Simulation summary

Ba2Pt4Ga3Sb (barium platinum gallium antimonide) (P-4m2, tetragonal) | DFT-r2SCAN | Fermi-level density of states 0.36 per eV per atom
GeO6Sr2Ti (Fm-3m, cubic) | DFT-r2SCAN | energy spacing of the two uppermost valence bands 0.00 eV
La2NiSnO6 (lanthanum nickel tin oxide) (P21/c, monoclinic) | r²SCAN+U | C44 85.3 GPa | C55 71.3 GPa | C66 68.5 GPa | C15 0.8 GPa | C25 -1.7 GPa | C35 0.1 GPa
Pd2RhTe6 (palladium rhodium telluride) (P-31m, trigonal) | r²SCAN+rVV10 | absorptive part of the interband relative permittivity at 0.5 eV 75 | absorptive part of the interband relative permittivity at 0.75 eV 50 | absorptive part of the interband relative permittivity at 1 eV 40 | absorptive part of the interband relative permittivity at 1.25 eV 37 | absorptive part of the interband relative permittivity at 1.5 eV 31 | absorptive part of the interband relative permittivity at 2 eV 23
Ti3Fe5As4 (titanium iron arsenide) (Pm, monoclinic) | DFT-r2SCAN | Fermi-level density of states 0.43 per eV per atom
EuMn7O12 (Im-3) | r²SCAN+U | formation energy per atom -2.19 eV/atom
Sr4PdZn intermetallic (C2/c, monoclinic) | DFT-r2SCAN | C46 1.6 GPa
Sr4NiSn8 intermetallic (Pmm2, orthorhombic) | DFT-r2SCAN | plasma frequency 3.35 eV | r.m.s. Fermi speed 4.90 ×10⁵ m/s | λ × ρ_0 23.3 ×10⁻¹⁶ Ω m² | minimum plasma frequency 1.21 eV | ω_p,max 4.26 eV | resistivity–mean free path product along the best axis 14.7 ×10⁻¹⁶ Ω m²